Simulation summary

According to r²SCAN, Co$_4$Nb$_4$Si$_7$ [I4/mmm] has a plasma frequency of 2.38 eV, a rms Fermi velocity of 2.36 ×10⁵ m/s, a resistivity times mean free path of 23.0 ×10⁻¹⁶ Ω m², a lowest plasma frequency of 2.16 eV, a highest plasma frequency of 2.76 eV and a resistivity times mean free path along best axis of 19.0 ×10⁻¹⁶ Ω m².
According to r²SCAN, Ag$_5$CuSe$_4$ [Immm] has a nearest neighbours (Cu–Se) of 2.49 Å and a nearest neighbours (Ag–Se) of 2.59 Å.